First-principles data

| Formula | Space group | System | Theory | Remark | Result | measured |
|---|---|---|---|---|---|---|
| rhombohedral ordered In₀.₄Al₀.₆As₀.₈Sb₀.₂ | R3m | - | DFT (LDA) | doubtful: the gap is so narrow that the bands may be inverted | orientationally averaged effective hole mass (harmonic average) 0.121 m_0 | - |
| Zn5Se3Te2 | Imm2 | (100) surface, 4.1 Å film | DFT-PBEsol | - | CBM depth below vacuum 3.20 eV | - |
| Al6As2PSb3 | Cm | - | SevenNet-l3i5 (machine-learned potential) | - | ΔHf -0.31 eV atom⁻¹ | - |
| Cs2Ga2Br3Cl3 | Fmm2 | - | MACE-MPA-0 (machine-learned potential) | doubtful: it relaxed to a cell whose proportions differ from the given one's by over 8% | ΔHf -1.44 eV atom⁻¹ | - |
| hexagonal lanthanum oxide (0001) surface | - | t_film = 18.1 Å | DFT (LDA) | - | CBM depth below vacuum 1.93 eV | La2O3 (P-3m1): electron affinity 1.9 eV |
| L10 AuAg (110) surface | - | t_film = 10.3 Å | PET-OMat-S (machine-learned potential) | - | specific surface energy 0.84 J/m2 | - |
| H2MnO2 | C2/m | Cu substituting for Mn, 1 in 6 | LDA+U | - | cell spin magnetic moment 4 μB; largest on-site spin moment 4.586 μB | - |
| orthorhombic HfZrTiN₃ (010) surface | Imm2 | t_film = 4.4 Å | DFT-PBEsol | - | specific surface energy 1.61 J/m2 | - |